Simulation summary

| formula | symmetry | case | method | ionization potential [eV] |
|---|---|---|---|---|
| thorium zirconium oxide (Th2ZrO6) | Immm | (110) facet | DFT (r2SCAN) | 6.20 |
| hafnium tin oxide (HfSn2O6) | P42/mnm | (110) facet | DFT (r2SCAN) | 7.73 |
| calcium bismuth telluride (Ca9Bi2Te6) | P21/c | (10-1) facet | r2SCAN+rVV10 | 4.12 |
| Cs2PdI2Cl4(101) surface | I4/mmm | - | DFT (r2SCAN) | 6.09 |
| copper rhenium oxide (CuReO4) | P21/c | (001) facet | r2SCAN+U | 5.84 |
| TiVO4(OH) | Pnma | (010) surface | r2SCAN+U+rVV10 | 8.11 |
| GeS2 | I41/a | (110) surface | DFT (r2SCAN) | 6.69 |
| BaSr2Sn2O7 | P42/mnm | (001) surface | DFT (r2SCAN) | 4.62 |
| thallium hafnium oxide (Tl4Hf5O12) | P-3 | (0001) facet | r2SCAN+rVV10 | 5.39 |
| marcasite LiO2(101) surface | - | - | DFT (r2SCAN) | 4.57 |
| CdAlSiP3(101) surface | P21 | - | r2SCAN+rVV10 | 5.56 |
| NaAgBeSiS4(100) surface | I-4 | - | DFT (r2SCAN) | 5.98 |
| ordered Ba0.2Sr0.8Te(110) surface | I4/mmm | - | r2SCAN+rVV10 | 4.67 |
| InBO3(10-12) surface | P6322 | - | DFT (r2SCAN) | 6.33 |
| copper vanadium oxide (CuVO3) | C2/m | (20-1) facet | DFT (r2SCAN) | 5.70 |
| MgBeSi2N4 | Pc | (010) surface | DFT (r2SCAN) | 4.93 |